Simulation summary

Within PBE, Li2PbIn (P4/mmm) is found to have an elastic constant C44 of 21.65 GPa, a Poisson's ratio (Hill average) of 0.289, a longitudinal speed of sound in a polycrystal of 2.807 km/s, a transverse speed of sound in a polycrystal of 1.529 km/s and an elastic Debye temperature of 181.7 K. Within rVV10, GeSb2Te4 (I-4m2) is found to have a volume of 33 Å³ per atom.